Within optB88-vdW, InAgO in Pma2 (uniaxial strain ∥ [010]: +1.6%) is found to have a density of electronic states g(E) within roughly 0.4 eV on either side of the Fermi level of 0.151 states/eV per atom.
Within r2SCAN+rVV10, Al2PAs in P-4m2 (uniaxial strain ∥ [110]: -1%) is found to have a strain-induced change in total energy of 0.529 meV atom⁻¹ and an axial stress under uniaxial loading (tensile positive) of -0.839 GPa.